DFT results

## PF3 (Ama2, #40), (100) biaxial strain, ε = -0.75%
G0W0+BSE results
lowest direct exciton binding energy: 2.829 eV
spectral position of the lowest-energy bright exciton: 7.589 eV
refractive index at 589 nm including excitonic effects: 1.403

## TiHfMgO5 (Cmc2_1, #36), (001) biaxial strain, ε = +0.8%
HSE06+BSE results
lowest direct exciton binding energy: 1.088 eV
spectral position of the lowest-energy bright exciton: 3.888 eV
refractive index at 589 nm including excitonic effects: 2.124

## HfIn2Cl6 (P-3m1, #164)
HSE06+BSE results
lowest direct exciton binding energy: 0.672 eV
spectral position of the lowest-energy bright exciton: 3.543 eV
refractive index at 589 nm including excitonic effects: 2.309

## AlZn3ScO6 (R3m, #160), 4.5 GPa
G0W0+BSE results
lowest direct exciton binding energy: 0.569 eV
spectral position of the lowest-energy bright exciton: 3.692 eV
refractive index at 589 nm including excitonic effects: 1.915

## Ge2H8N2 (P21/c), at 2 GPa
G0W0+BSE results
lowest direct exciton binding energy: 0.573 eV
spectral position of the lowest-energy bright exciton: 4.688 eV
refractive index at 589 nm including excitonic effects: 1.904

## SiHCl3 (P6_3, #173), 2 GPa
HSE06+BSE results
lowest direct exciton binding energy: 1.867 eV
spectral position of the lowest-energy bright exciton: 5.834 eV
refractive index at 589 nm including excitonic effects: 1.784

## Ge2H6O2S (Cmcm), -2.25% uniaxial strain along [010]
G0W0+BSE results
lowest direct exciton binding energy: 1.149 eV
spectral position of the lowest-energy bright exciton: 4.609 eV
refractive index at 589 nm including excitonic effects: 1.776

## Na5HF4 (C2/m, #12), (010) biaxial strain, ε = +0.5%
HSE06+BSE results
lowest direct exciton binding energy: 1.909 eV
spectral position of the lowest-energy bright exciton: 4.715 eV
refractive index at 589 nm including excitonic effects: 1.524